According to r²SCAN, BCa2Pt6Si (space group #166) has a shortest Pt–B distance of 2.10 Å, a shortest Pt–Si distance of 2.45 Å and a shortest Ca–Pt distance of 3.04 Å. According to r²SCAN, Ag2AuZn2 (space group #71) has a shortest Zn–Zn distance of 2.50 Å, a shortest Au–Zn distance of 2.61 Å and a shortest Ag–Zn distance of 2.71 Å.